Computed values

Crystal & Case & Functional & Result \\
\hline
post-reactive complex for Hf(C$_{2}$H$_{5}$)Cl$_{3}$ + Zn(C$_{2}$H$_{5}$)$_{2}$ → Hf(C$_{2}$H$_{5}$)$_{2}$Cl$_{2}$ + Zn(C$_{2}$H$_{5}$)Cl (ligand exchange, gas phase) & calculated as a singlet & ωB97X-D3(BJ) & Zn–Cl separation for the bond created by the reaction 2.30 Å; MBO of the Zn–Cl bond that forms in the reaction 0.56 \\
ligand-exchange pathway from ZnCl$_{2}$ + SiH$_{2}$I$_{2}$ to ZnClI + SiH$_{2}$ClI in the gas phase & - & ωB97X-D3(BJ) & length of the reacting Zn–Cl bond in the first reactant 2.08 Å; first-reactant Mayer bond order for the Zn–Cl bond that undergoes reaction 1.10; Hirshfeld charge of Zn in the first reactant 0.56 e; reacting Si-I bond distance in reactant 2 2.41 Å; Mayer bond index for the Si-I bond that reacts in the second reactant 1.18; Hirshfeld charge of the silicon atom in the second reactant 0.24 e \\